{"compound": "CeLiSbO", "space_group": "P4/nmm", "method": "r²SCAN", "magnetic moment per atom [Bohr magnetons per atom]": 0.00}
{"compound": "Na3PuSb2Te6", "space_group": "C2/m", "method": "r2SCAN+rVV10", "magnetic moment per atom [Bohr magnetons per atom]": 0.42}
{"compound": "Zn4La5Sr", "space_group": "P4/mmm", "method": "r²SCAN", "magnetic moment per atom [Bohr magnetons per atom]": 0.01}
{"compound": "NpAm4O10", "space_group": "I4/mmm", "method": "r²SCAN", "magnetic moment per atom [Bohr magnetons per atom]": 1.53}
{"compound": "InCuNiGd2", "space_group": "Amm2", "method": "r²SCAN", "magnetic moment per atom [Bohr magnetons per atom]": 0.00}
{"compound": "Sc2FeIrGa4", "space_group": "Amm2", "method": "r²SCAN", "magnetic moment per atom [Bohr magnetons per atom]": 0.00}
{"compound": "ZrSc3O", "space_group": "Cm", "method": "r²SCAN", "magnetic moment per atom [Bohr magnetons per atom]": 0.00}
{"compound": "Sr2GdO4", "space_group": "Pbam", "method": "r²SCAN", "magnetic moment per atom [Bohr magnetons per atom]": 0.86}
{"compound": "CeCN2Cl", "space_group": "P21/m", "method": "r²SCAN", "magnetic moment per atom [Bohr magnetons per atom]": 0.00}
{"compound": "Ni3GeSe5", "space_group": "P2/m", "method": "r²SCAN", "magnetic moment per atom [Bohr magnetons per atom]": 0.00}
{"compound": "Am6ZnSi2S14", "space_group": "P3", "method": "r²SCAN", "magnetic moment per atom [Bohr magnetons per atom]": 1.57}
{"compound": "Mn4ZnGa3", "space_group": "Pmmm", "method": "r²SCAN", "magnetic moment per atom [Bohr magnetons per atom]": 0.00}
{"compound": "GaPuO4(OH)2", "space_group": "P-1", "method": "r²SCAN", "magnetic moment per atom [Bohr magnetons per atom]": 0.00}
{"compound": "Ce6CO5", "space_group": "C2/m", "method": "r²SCAN", "magnetic moment per atom [Bohr magnetons per atom]": 0.00}
{"compound": "SrBa", "space_group": "Cmmm", "method": "r²SCAN", "magnetic moment per atom [Bohr magnetons per atom]": 0.04}
{"compound": "NaLiCuF4", "space_group": "Imma", "method": "r²SCAN", "magnetic moment per atom [Bohr magnetons per atom]": 0.00}